Crystal  System  Method  Remark  ΔE_f(min) + ΔE_m(long-range) for charge state +1 [eV]
H_i in a-InGaZnO4 (quench rate 3 K/ps)  realization no. 1 of the 168-atom cell, electron chemical potential at the CBM, atomic reference ½H2  r²SCAN  a learned potential made the glass; the activation energy is too high, to judge by measurements; corrected for the glass's own relaxation  0.18